Simulation summary

W on S's site in free-standing monolayer WS2 (2H) under 2% biaxial tension by r²SCAN+rVV10 (remark: such values missed their lab check) => trap level E_t − E_v (+1/0) 0.38 eV, trap depth E_c − E_t (+1/0) 1.09 eV, charge-state transition energy E(+1/0) on the absolute vacuum scale -5.44 eV, trap level E_t − E_v (0/-1) 1.45 eV, trap depth E_c − E_t (0/-1) 0.02 eV, charge-state transition energy E(0/-1) on the absolute vacuum scale -4.37 eV